Computed values

Calculations on the (100) surface of YPt2GaGe (P4/nmm) (6.2 Å film) with DFT-HSE06 yield a work function Φ of 4.11 eV. Calculations on the BeZn3Se4(100) surface (#121) (11.0 Å film) with HSEsol yield a theoretical E_g (direct) of 1.909 eV. Calculations on the neutral point defect v(Sn) (site 2 of 3) in Sn3Ge13 (#8) (32-atom cell) with DFT-PBEsol yield a theoretical energy gap between occupied and unoccupied states of 0.000 eV. Calculations on the LaSc2Ga2(100) surface (#139) (6.6 Å film) with PET-OMAD-S (machine-learned potential) yield an E_surf of 1.02 J/m^2.